Computed values

Within rev-vdW-DF2, SiHN(C(CH3)(NCH3))(CH3) on Co(0001) is found to have a nearest-neighbour N_ads–Co_surf distance of 2.00 Å, a nearest-neighbour Si_ads–Co_surf distance of 2.20 Å, a longest C-N bond length in the adsorbate of 1.48 Å, a carbon–carbon bond length in the adsorbate of 1.50 Å, a length of the N–Si bond in the adsorbed state of 1.93 Å and a length of the Si–H bond in the adsorbed state of 1.51 Å.